Calculated properties

* an isolated pair of neutral Si and Ga atoms, lowest electronic state found, classical scattering by the repulsive part of the potential, by centre-of-mass energy: scalar-relativistic PBE0 (remark: not checked against measurements) transport cross section at 100 eV 3.07 Å², transport cross section at 300 eV 1.80 Å², transport cross section at 1000 eV 0.920 Å², transport cross section at 3000 eV 0.426 Å²
* pair of neutral Co and Te atoms in vacuum, lowest-lying state found, classical elastic scattering, repulsive part of the interaction, vs. relative kinetic energy: scalar-relativistic ωB97M-V (remark: not checked against measurements) transport cross section at 100 eV 4.39 Å², transport cross section at 300 eV 2.80 Å², transport cross section at 1000 eV 1.51 Å², transport cross section at 3000 eV 0.801 Å²
* pair of neutral N and Tc atoms in vacuum, lowest-lying state found, classical elastic scattering, repulsive part of the interaction, vs. relative kinetic energy: scalar-relativistic ωB97M-V (remark: not checked against measurements) transport cross section at 100 eV 2.38 Å², transport cross section at 300 eV 1.50 Å², transport cross section at 1000 eV 0.745 Å², transport cross section at 3000 eV 0.332 Å²
* pair of neutral Ti and Hf atoms in vacuum, lowest-lying state found, classical elastic scattering, repulsive part of the interaction, vs. relative kinetic energy: scalar-relativistic PBE0 (remark: not checked against measurements) transport cross section at 100 eV 4.01 Å², transport cross section at 300 eV 2.57 Å², transport cross section at 1000 eV 1.45 Å², transport cross section at 3000 eV 0.777 Å²
* pair of neutral I and Lu atoms in vacuum, lowest-lying state found, classical elastic scattering, repulsive part of the interaction, vs. relative kinetic energy: scalar-relativistic PBE0 (remark: not checked against measurements) transport cross section at 100 eV 5.84 Å², transport cross section at 300 eV 3.68 Å², transport cross section at 1000 eV 2.07 Å², transport cross section at 3000 eV 1.16 Å²
* pair of neutral N and Mn atoms in vacuum, lowest-lying state found, classical elastic scattering, repulsive part of the interaction, vs. relative kinetic energy: scalar-relativistic LDA (remark: not checked against measurements) transport cross section at 100 eV 1.82 Å², transport cross section at 300 eV 1.11 Å², transport cross section at 1000 eV 0.535 Å², transport cross section at 3000 eV 0.222 Å²
* pair of neutral F and Cu atoms in vacuum, lowest-lying state found, classical elastic scattering, repulsive part of the interaction, vs. relative kinetic energy: scalar-relativistic MP2 (remark: not checked against measurements) transport cross section at 100 eV 2.31 Å², transport cross section at 300 eV 1.33 Å², transport cross section at 1000 eV 0.645 Å², transport cross section at 3000 eV 0.298 Å²
* an isolated pair of neutral K and Sr atoms, lowest electronic state found, classical scattering by the repulsive part of the potential, by centre-of-mass energy: scalar-relativistic LDA (remark: not checked against measurements) transport cross section at 100 eV 4.45 Å², transport cross section at 300 eV 2.55 Å², transport cross section at 1000 eV 1.23 Å², transport cross section at 3000 eV 0.590 Å²
* pair of neutral Mg and Kr atoms in vacuum, lowest-lying state found, classical elastic scattering, repulsive part of the interaction, vs. relative kinetic energy: scalar-relativistic CCSD(T) (remark: not checked against measurements) transport cross section at 100 eV 3.60 Å², transport cross section at 300 eV 1.95 Å², transport cross section at 1000 eV 0.957 Å², transport cross section at 3000 eV 0.433 Å²
* pair of neutral Ti and Ir atoms in vacuum, lowest-lying state found, classical elastic scattering, repulsive part of the interaction, vs. relative kinetic energy: scalar-relativistic PBE0 (remark: not checked against measurements) transport cross section at 100 eV 3.95 Å², transport cross section at 300 eV 2.63 Å², transport cross section at 1000 eV 1.53 Å², transport cross section at 3000 eV 0.824 Å²
* pair of neutral Co and Mo atoms in vacuum, lowest-lying state found, classical elastic scattering, repulsive part of the interaction, vs. relative kinetic energy: scalar-relativistic CCSD(T) (remark: not checked against measurements; less sure, as one determinant describes the pair poorly) transport cross section at 100 eV 3.60 Å², transport cross section at 300 eV 2.34 Å², transport cross section at 1000 eV 1.36 Å², transport cross section at 3000 eV 0.726 Å²
* pair of neutral Al and In atoms in vacuum, lowest-lying state found, classical elastic scattering, repulsive part of the interaction, vs. relative kinetic energy: scalar-relativistic ωB97M-V (remark: not checked against measurements) transport cross section at 100 eV 3.79 Å², transport cross section at 300 eV 2.31 Å², transport cross section at 1000 eV 1.15 Å², transport cross section at 3000 eV 0.550 Å²
* pair of neutral Tc and Pt atoms in vacuum, lowest-lying state found, classical elastic scattering, repulsive part of the interaction, vs. relative kinetic energy: scalar-relativistic CCSD(T) (remark: not checked against measurements; less sure, as one determinant describes the pair poorly) transport cross section at 100 eV 4.96 Å²
* an isolated pair of neutral Na and Tl atoms, lowest electronic state found, classical scattering by the repulsive part of the potential, by centre-of-mass energy: scalar-relativistic LDA (remark: not checked against measurements) transport cross section at 100 eV 3.90 Å², transport cross section at 300 eV 2.35 Å², transport cross section at 1000 eV 1.20 Å², transport cross section at 3000 eV 0.597 Å²
* pair of neutral Ne and Rh atoms in vacuum, lowest-lying state found, classical elastic scattering, repulsive part of the interaction, vs. relative kinetic energy: scalar-relativistic r²SCAN (remark: not checked against measurements) transport cross section at 100 eV 3.15 Å², transport cross section at 300 eV 1.84 Å², transport cross section at 1000 eV 0.926 Å², transport cross section at 3000 eV 0.436 Å²
* an isolated pair of neutral Sc and Ni atoms, lowest electronic state found, classical scattering by the repulsive part of the potential, by centre-of-mass energy: scalar-relativistic LDA (remark: not checked against measurements) transport cross section at 100 eV 2.93 Å², transport cross section at 300 eV 1.82 Å², transport cross section at 1000 eV 0.998 Å², transport cross section at 3000 eV 0.506 Å²
* an isolated pair of neutral H and Ne atoms, lowest electronic state found, classical scattering by the repulsive part of the potential, by centre-of-mass energy: scalar-relativistic PBE0 (remark: not checked against measurements) transport cross section at 100 eV 0.406 Å², transport cross section at 300 eV 0.170 Å², transport cross section at 1000 eV 0.0476 Å²
* pair of neutral V and Ni atoms in vacuum, lowest-lying state found, classical elastic scattering, repulsive part of the interaction, vs. relative kinetic energy: scalar-relativistic LDA (remark: not checked against measurements) transport cross section at 100 eV 2.95 Å², transport cross section at 300 eV 1.86 Å², transport cross section at 1000 eV 1.01 Å², transport cross section at 3000 eV 0.529 Å²
* an isolated pair of neutral Mg and Cr atoms, lowest electronic state found, classical scattering by the repulsive part of the potential, by centre-of-mass energy: scalar-relativistic PBE0 (remark: not checked against measurements) transport cross section at 100 eV 3.02 Å², transport cross section at 300 eV 1.64 Å², transport cross section at 1000 eV 0.735 Å², transport cross section at 3000 eV 0.334 Å²
* pair of neutral Ge and Bi atoms in vacuum, lowest-lying state found, classical elastic scattering, repulsive part of the interaction, vs. relative kinetic energy: scalar-relativistic PBE0 (remark: not checked against measurements) transport cross section at 100 eV 4.99 Å², transport cross section at 300 eV 3.24 Å², transport cross section at 1000 eV 1.86 Å², transport cross section at 3000 eV 1.02 Å²
* pair of neutral Y and La atoms in vacuum, lowest-lying state found, classical elastic scattering, repulsive part of the interaction, vs. relative kinetic energy: scalar-relativistic CCSD(T) (remark: not checked against measurements) transport cross section at 100 eV 5.80 Å², transport cross section at 300 eV 3.61 Å², transport cross section at 1000 eV 1.93 Å²
* pair of neutral Te and Os atoms in vacuum, lowest-lying state found, classical elastic scattering, repulsive part of the interaction, vs. relative kinetic energy: scalar-relativistic ωB97M-V (remark: not checked against measurements) transport cross section at 100 eV 5.71 Å², transport cross section at 300 eV 3.76 Å², transport cross section at 1000 eV 2.16 Å², transport cross section at 3000 eV 1.22 Å²
* pair of neutral Ca and Ba atoms in vacuum, lowest-lying state found, classical elastic scattering, repulsive part of the interaction, vs. relative kinetic energy: scalar-relativistic r²SCAN (remark: not checked against measurements; the basis may hold a barely bound electron too tightly) transport cross section at 1000 eV 1.48 Å², transport cross section at 3000 eV 0.740 Å²
* an isolated pair of neutral Co atoms, lowest electronic state found, classical scattering by the repulsive part of the potential, by centre-of-mass energy: scalar-relativistic LDA (remark: not checked against measurements) transport cross section at 100 eV 2.99 Å², transport cross section at 300 eV 1.90 Å², transport cross section at 1000 eV 1.04 Å², transport cross section at 3000 eV 0.557 Å²
* an isolated pair of neutral He and La atoms, lowest electronic state found, classical scattering by the repulsive part of the potential, by centre-of-mass energy: scalar-relativistic ωB97M-V (remark: not checked against measurements) transport cross section at 100 eV 1.97 Å², transport cross section at 300 eV 0.990 Å², transport cross section at 1000 eV 0.392 Å², transport cross section at 3000 eV 0.148 Å²
* an isolated pair of neutral Al and Hf atoms, lowest electronic state found, classical scattering by the repulsive part of the potential, by centre-of-mass energy: scalar-relativistic LDA (remark: not checked against measurements) transport cross section at 100 eV 3.87 Å², transport cross section at 300 eV 2.31 Å², transport cross section at 1000 eV 1.17 Å², transport cross section at 3000 eV 0.595 Å²
* pair of neutral Rh and Te atoms in vacuum, lowest-lying state found, classical elastic scattering, repulsive part of the interaction, vs. relative kinetic energy: scalar-relativistic ωB97M-V (remark: not checked against measurements) transport cross section at 100 eV 5.33 Å², transport cross section at 300 eV 3.50 Å², transport cross section at 1000 eV 1.96 Å², transport cross section at 3000 eV 1.07 Å²
* pair of neutral Na and Pb atoms in vacuum, lowest-lying state found, classical elastic scattering, repulsive part of the interaction, vs. relative kinetic energy: scalar-relativistic r²SCAN (remark: not checked against measurements) transport cross section at 100 eV 3.97 Å², transport cross section at 300 eV 2.41 Å², transport cross section at 1000 eV 1.22 Å², transport cross section at 3000 eV 0.605 Å²
* pair of neutral P and Kr atoms in vacuum, lowest-lying state found, classical elastic scattering, repulsive part of the interaction, vs. relative kinetic energy: scalar-relativistic CCSD(T) (remark: not checked against measurements) transport cross section at 100 eV 3.98 Å², transport cross section at 300 eV 2.25 Å², transport cross section at 1000 eV 1.08 Å², transport cross section at 3000 eV 0.503 Å²
* pair of neutral O and Rb atoms in vacuum, lowest-lying state found, classical elastic scattering, repulsive part of the interaction, vs. relative kinetic energy: scalar-relativistic ωB97M-V (remark: not checked against measurements) transport cross section at 100 eV 2.63 Å², transport cross section at 300 eV 1.59 Å², transport cross section at 1000 eV 0.757 Å², transport cross section at 3000 eV 0.335 Å²
* an isolated pair of neutral Kr and Lu atoms, lowest electronic state found, classical scattering by the repulsive part of the potential, by centre-of-mass energy: scalar-relativistic Hartree-Fock (remark: not checked against measurements) transport cross section at 100 eV 5.27 Å², transport cross section at 300 eV 3.21 Å², transport cross section at 1000 eV 1.76 Å², transport cross section at 3000 eV 0.977 Å²
* pair of neutral Al and Si atoms in vacuum, lowest-lying state found, classical elastic scattering, repulsive part of the interaction, vs. relative kinetic energy: scalar-relativistic LDA (remark: not checked against measurements) transport cross section at 100 eV 2.62 Å², transport cross section at 300 eV 1.41 Å², transport cross section at 1000 eV 0.639 Å², transport cross section at 3000 eV 0.252 Å²